Simulation summary

We ran DFT (PBEsol) on Ba-doped polar orthorhombic HfO2 (Pca2₁) with Ba on 3.12% of cation sites and charge-compensating vacancies on 1.56% of O sites ((001) film, +3% biaxial strain, one Hf31BaO63 SQS) (remark: not checked against measurements) and found that its computed energy gap (counting any defect levels) is 3.69 eV. When the F-transfer step from adsorbed Al(CH3)3F to the Mo(321) surface, Al(CH3)3F* → Al(CH3)3* + F* is calculated with harmonic transition-state theory on optB88-vdW//rev-vdW-DF2 (remark: the same calculation in rev-vdW-DF2 missed its lab check on barriers; only an estimate, as no saddle converged), the 300 °C reverse rate constant per site at unit coverages, log10(k/s⁻¹) is 2.9. We ran HSE06 ΔSCF on r2SCAN+rVV10 geometries on a C atom (in C2H5S; bonded to 2 H, C and S) of reacted EtSH (split into C2H5S (on Si) and H (on O)) on dehydrated amorphous SiO2 with strained, exposed Si sites and 1.4 free OH/nm² (adsorbed at a surface density of 0.69 × 10¹⁴ per cm²) (remark: not checked against measurements; one small patch, and a learned potential made the glass; the surface is metastable, as it has a lower form; other products may be lower) and found that its core-level C 1s binding-energy shift (relative to C bonded to 2 H, C and S in gaseous EtSH) is -0.67 eV. When substitutional Al on the C site at the (4,2) single Shockley stacking fault on the (0001) plane in silicon carbide (P63mc, hexagonal) (6H polytype, Zhdanov notation read towards the Si face, charge state -1) is calculated with r2SCAN meta-GGA (remark: not checked against measurements), the dopant segregation energy at the site closest to the fault plane, taken from the side of the polar fault with the lower dopant energy, negative values meaning segregation is favored is -0.049 eV. We ran r2SCAN+rVV10 on an N atom (in C4H14N3Ti; bonded to 2 C and Ti; accepting an H bond from N; one of 2 alike) of the adsorbed product of the step N-Ti(NMe2)3* + NH3 → N-Ti(NH2)(NMe2)2* + HNMe2 (earlier: Ti(NMe2)4 binds at N-H and loses NMe2 as HNMe2) on β-Si3N4(0001) termination carrying 6.0 NH2 + 6.0 NH per nm² (adsorbed at a surface density of 0.67 × 10¹⁴ per cm²) (remark: the product may have lower forms) and found that its r(N-C) is 1.45 Å, its r(N-Ti) is 1.92 Å, its H···A hydrogen-bond length (accepted from N) is 2.37 Å and its vertical position with respect to the top non-H surface atom prior to adsorption is 2.5 Å. We ran PBE0-D3(BJ)//ωB97X-D3(BJ) on the electron-induced loss of a singly charged chlorine cation from gas-phase SiFClI2 leaving neutral SiFI2 and 2 free electrons (remark: not checked against measurements) and found that its 0 K thermochemical threshold energy is 17.40 eV. When the hydrogen-sulfur pair (H_{i}–S_{O}) in wurtzite zinc oxide (charge +1, Cs symmetry, local vibrational mode: the 3rd highest of 4 found about its light atoms, a bend or wag of H across its bond to O) is calculated with r2SCAN meta-GGA (remark: further local modes may be missing), the harmonic wavenumber ν̃ is 740 cm⁻¹ and the harmonic vibrational frequency with ¹⁸O substituted for ¹⁶O at an O site 0.98 Å from the defect H atom is 736 cm⁻¹. We ran PBE0-D3(BJ)//ωB97X-D3(BJ) on the electron-induced loss of a singly charged bromine cation from gas-phase HfOBr2 leaving neutral HfOBr and 2 free electrons (remark: not checked against measurements) and found that its 0 K thermochemical threshold energy is 16.02 eV. We ran RPBE on Si substituting for Mo at the tetragonal MoSi2(110)/Ta-terminated WC-type TaN(0001) coincidence interface (TaN strained 2.8% and 2.5% to fit a 4:9 surface-cell match at 0.1°, antisite density one per 0.71 nm²) (remark: the same calculation in r2SCAN missed its lab check; an idealized interface, with no sites tried inside the TaN; the conductor would break within itself first) and found that its Rice–Wang change in the work of separation per antisite atom on the TaN fracture surface (negative if embrittling) is -0.99 eV. When the silylation channel of the gas-phase ZrCl4 + Si2H6 reaction leading to Zr(SiH3)Cl3 + SiH3Cl is calculated with PW6B95-D3(BJ)//ωB97X-D3(BJ) (remark: not checked against measurements), the singlet TS enthalpy relative to isolated reactants (T = 298 K) is 128.1 kJ mol⁻¹. We ran LAK with a full core hole on r2SCAN geometries on an O atom (neighbours Zn at 2.02 Å (which has 4 O), Zn at 2.04 Å (4 O), Zn at 2.05 Å (4 O), In at 2.20 Å (5 O); 2.07 Å from the defect) at an O vacancy (charge +2; the missing O was bonded to 1 In and 3 Zn; nearest metals Zn at 1.9 Å, In at 2.6 Å, Zn at 2.7 Å, Zn at 2.7 Å and Zn at 3.1 Å) in amorphous indium zinc oxide with an atomic In:Zn ratio of 1:3 (1 eV broadening, energies calibrated against the measured ZnO peak) (remark: not checked against measurements; a learned potential made the glass) and found that its oxygen K-edge photoabsorption cross section at peak 1 of 3 is 1.04 Mb, its O K-edge XAS intensity at the top of peak 2 of 3 (as a cross section) is 0.50 Mb and its photoabsorption cross-section σ at the 3rd of 3 O K-edge peaks is 0.56 Mb. When an O atom (bonded to 1 Ga and 3 Zn; 2.72 Å from the defect) at an O vacancy holding one H (charge -1; as H on metal; the missing O was bonded to 2 In and 2 Zn; nearest metals In at 2.1 Å, Zn at 2.2 Å, Zn at 2.3 Å, In at 2.4 Å and In at 2.8 Å) in amorphous In-Ga-Zn-O (In:Ga:Zn = 4:2:3) is calculated with LAK on r2SCAN geometries (remark: such values missed their lab check; a learned potential made the glass; it may ionize in a larger cell; metals trap two of the electrons, and in HSE06 such forms are almost never as stable as charge +1), the C_Q(¹⁷O) is -1.64 MHz. When an In atom (neighbours O at 2.10, 2.10, 2.10 and 2.26 Å; nearest metal Zn at 2.89 Å; 1.81 Å from the defect) with the most spin in its sphere at an O vacancy (charge +1; the missing O was bonded to 1 In and 3 Zn; nearest metals Zn at 1.7 Å, In at 1.8 Å, Zn at 2.2 Å, Zn at 2.7 Å and In at 3.2 Å) in amorphous In-Zn oxide (In:Zn = 1:2) is calculated with LAK on r2SCAN geometries (remark: a learned potential made the glass; it may ionize in a larger cell; this form is never the stable one in HSE06), the spin-up minus spin-down s-electron count in the atomic PAW sphere is 0.064 electrons, the p-projected spin density integrated over the atomic PAW sphere is 0.048 electrons and the d spin density integrated over the atom's PAW sphere is 0.008 electrons. When Cl on Si's site in WSi2 (I4/mmm) is calculated with r2SCAN meta-GGA (remark: not checked against measurements), the E_f − E_f,min for Cl sites, W-rich limit bounded by zero native defect formation energy is 0.00 eV, the E_f − E_f,min for Cl sites, Si-rich limit bounded by zero native defect formation energy is 2.47 eV and the formation energy above that of the most favorable Cl site, for chemical potentials at the middle of their allowed range is 0.00 eV. When the reaction O2* → 2 O* on Ir(111) precovered with 1.2 (MeCp) per nm² (1.61 nm² cell) is calculated with harmonic transition-state theory on rev-vdW-DF2 (remark: this method missed its lab check on clean surfaces' barriers), the 200 °C forward rate constant, log10(k/s⁻¹) is 12.3, the 300 °C forward rate constant, log10(k/s⁻¹) is 12.4, the 400 °C forward rate constant, log10(k/s⁻¹) is 12.5 and the 300 °C reverse rate constant per site at unit coverages, log10(k/s⁻¹) is -7.0. When a C atom (in CH3; bonded to 3 H, and to Al of the surface) of reacted AlMe3 (split into C2H6Al (on Al and N) and CH3 (on Al)) on pristine AlN(10-10) (adsorbed at a surface density of 1.08 × 10¹⁴ per cm²) is calculated with PBEsol ΔSCF on r2SCAN+rVV10 geometries (remark: its lab check passed, but had no case like this; other products may be lower), the C 1s core ionization energy (relative to the vacuum level of the surface with no adsorbate, calibrated using one experimental peak) is 287.89 eV. We ran optB88-vdW//rev-vdW-DF2 on the reaction Mo((CH3)3CN)(NH2)* → Mo((CH3)3CN)(NH)* + H* on Mo/N-terminated β-Mo2N(001) (remark: this method puts whole depositions too far uphill; the program warned about an electronic state) and found that its ΔE_rxn (species adsorbed separately) is 0.03 eV. When Al0.67Sc0.33N in the flat-layer P6_3/mmc-type hexagonal structure (planarity imposed), 12.5% of cation sites occupied by In (0 GPa, Al26Sc16In6N48 quasirandom supercell, single configuration) is calculated with r2SCAN meta-GGA (remark: not checked against measurements), the ΔE vs. wurtzite (B4) is 119.6 meV per formula unit. We ran r2SCAN+rVV10 on a pseudomorphic Al film on the bare cubic TaN(100) surface (remark: this method missed its lab check on wetting; depends on the slab's thickness, as the crystal is unstable; a soft, vacancy-free slab, unlike the real crystal; the slab's layers can slide, which moves energies by 0.2 eV) and found that its differential formation energy per atom of monolayer 1, unstrained bulk metal reference (wetting if negative) is 0.13 eV, its surface energy change Δγ at 1 ML, with the film metal referenced to its bulk is 0.21 J/m^2 and its E_b(1 ML) = (E_slab + N E_atom − E_ML/slab)/N is 3.61 eV. When the reaction RuCpEt(CO)2 → Ru(C5H5)(CO)2* + Et* (RuCpEt(CO)2 = dicarbonyl(cyclopentadienyl)(ethyl)ruthenium) on OH-terminated amorphous HfO2 (6.7 OH nm⁻²) (1.19 nm² supercell) is calculated with optB88-vdW//r2SCAN+rVV10 (remark: r2SCAN+rVV10 missed its lab check on barriers; a lower path may exist; a structure isn't fully relaxed; one patch of a glass that a learned potential made; the saddle may be that of another motion), the transition-state energy relative to the adsorbed state is 2.43 eV and the E_TS − E(separated reactants) is 1.28 eV. We ran ωB97M-V/C-PCM//B3LYP-D4 on the aqueous cleavage of the Ge-Si bond of GeH-Si at a corner of a ten-atom cage cut from silicon and capped with H, as on a (111) face, with Si elsewhere (a cluster model of SiGe) by water (direct mechanism in pure water, no adduct, 3 extra explicit H2O) (remark: this method missed its lab check; ωB97M-V's barriers for Ge and SiGe are far above those from measured etch rates) and found that its ΔG‡ at 25 °C (maximum rise in G from the reactants or any prior minimum) is 203.0 kJ mol⁻¹ and its log10(k_Eyring/s⁻¹) per bond at 25 °C in pure water is -22.8. When silicon on the phosphorus site in zinc-blende aluminum phosphide (F-43m, cubic) ([defect] = 1×10²⁰ cm⁻³, q = -1, ignoring scattering from mobile carriers) is calculated with r2SCAN + T-matrix and Boltzmann transport (remark: this method missed its lab check on dopants that give free carriers; the change in the bonds probably reaches beyond the atoms calculated), the LTC at 300 K with the defect modelled solely by its mass difference ΔM is 105 W/mK. When oxygen on the fluorine site in cubic calcium fluoride (under the most favourable growth conditions for the dopant, Δμ_O = -1.1 eV and Δμ_F = -3.7 eV relative to the elemental phases) is calculated with r2SCAN with HSE06 band edges (remark: an unsure finite-size correction; not checked against measurements), the formation energy in the +3 charge state with the Fermi level at the valence band maximum is -0.63 eV. When the aqueous cleavage of the Si-O bond of Si(OSiH3)2(SiH3)-OSiH3 (a cluster model of silicon's native oxide) by HF with H3O⁺ (3 more waters included explicitly, 1 mol dm⁻³ etchant with its components already associated, proceeds associatively) is calculated with LC-ωPBE-D3(BJ)/SMD//B3LYP-D4 (remark: this method missed its lab check), the Gibbs energy change ΔG for forming the prereaction complex from the separated reactants at 25 °C is 39.1 kJ mol⁻¹, the ΔG(separated reactants → TS1) for Si-F formation with 3 H transfers at 25 °C is 64.9 kJ mol⁻¹, the Gibbs free energy of the first intermediate (adduct) relative to the separated reactants at 25 °C is 50.2 kJ mol⁻¹, the Gibbs free energy of the second intermediate (adduct) relative to the separated reactants at 25 °C is 49.5 kJ mol⁻¹, the ΔG of TS2 vs. separated reactants (Si–O cleavage, 25 °C) is 61.0 kJ mol⁻¹ and the free energy of the product complex with respect to the isolated reactants at 25 °C is 25.0 kJ mol⁻¹. We ran DLPNO-CCSD(T)/CBS//B3LYP-D4 plus ωB97M-V/SMD solvation on the aqueous oxidation of the Si-B bond of SiH2(OH)-BH3⁻ (a cluster model of boron-doped silicon) by H2O2 (+3 explicit H2O, 1 M etchant, 1-step oxidation) (remark: this method missed its lab check) and found that its Gibbs energy change ΔG for forming the prereaction complex from the separated reactants at 25 °C is 25.6 kJ mol⁻¹, its Gibbs energy of the transition state relative to the separated reactants (Si-O forms, B-O forms, Si-B breaks, O-O breaks and H transfer, 25 °C) is 124.1 kJ/mol and its free energy of the product complex with respect to the isolated reactants at 25 °C is -472.9 kJ mol⁻¹. We ran CCSD(T)//ωB97X-D3(BJ) on the gas-phase ion-pair formation e⁻ + nBuOH → CH3CH2CH2CH2O⁺ (rearranged) + H⁻ + e⁻ (parent molecule: 1-butanol) (remark: not checked against measurements) and found that its 0 K thermochemical threshold energy is 9.78 eV. We ran r2SCAN-D4/SMD//B3LYP-D4 on the aqueous cleavage of the Si-O bond of Si(CH(CH3)2)(OH)2-OSiH3 (a cluster model of a low-k film or a silane's monolayer) by HF (1 M etchant, 3 more waters treated explicitly, associative channel) (remark: this method missed its lab check; the change with temperature is unreliable) and found that its log10 of the pseudo-first-order Eyring rate constant per bond in s⁻¹ at 80 °C and 1 mol/L etchant is 2.3. When interstitial H in a non-crystalline In-Ga-Zn mixed oxide (In:Ga:Zn = 2:1:3 by moles of metal) (E_F at CBM, ½H2 as reference state, 162-atom structure no. 7) is calculated with DD-PBE0 (remark: a learned potential made the glass; not checked against measurements), the E_f at the most stable site (q = +1) is -0.69 eV and the formation energy at the energetically preferred site for net charge -1, taking only the hydride form for the -1 state is 0.44 eV. When an In atom (bonded to 6 O; 3.81 Å from the defect) at an O vacancy (charge 0; the missing O was bonded to 4 In; nearest metals In at 1.9 Å, In at 2.2 Å, In at 2.6 Å, In at 2.7 Å and Zn at 3.2 Å) in amorphous In-Ga-Zn oxide (In:Ga:Zn = 2:1:1) is calculated with HSE06 on r2SCAN geometries (remark: such values missed their lab check, which had only other elements; a learned potential made the glass), the ¹¹⁵In quadrupolar coupling constant C_Q is 256 MHz. We ran r2SCAN on PBEsol geometries on F interstitial at the 1/2⟨110⟩ edge dislocation in rhodium metal (Fm-3m, cubic) (slip vector 1/2⟨110⟩ on (111), line sense along ⟨112⟩, one defect per 9.3 Å of dislocation length) (remark: this method missed its lab check in other metals) and found that its defect–dislocation interaction energy, with attraction counted as positive is 2.28 eV. When the reaction H* + H* → H2(g) (recombinative desorption) with one atom from each of two neighbouring top atoms that aren't dimerised (GeH-H and GeH-H) on hydrogen-passivated germanium (001) 2×1 surface at −3.0% strain parallel to the surface (2.41 nm² surface cell) is calculated with RPBE//r2SCAN+rVV10 (remark: r2SCAN+rVV10 missed its lab check on barriers; a lower path may exist), the E_a is 1.88 eV and the barrier for the back reaction of the adsorbed products is 2.24 eV. When an oxygen vacancy in an O-excess (5.6 nm⁻²) stack of monoclinic HfO2(010) between Mo(110) electrodes (1.9 Å from the outermost atomic plane of the electrode at interface 1, coordinated by 2 Hf and 1 Mo, 9.4×10¹³ cm⁻²) is calculated with r2SCAN meta-GGA (remark: one site in one model), the electrons donated by the defect to the electrode (Bader) is 0.81 and the separation of the closest Mo–Hf pair of neighbours across the vacancy is 3.18 Å.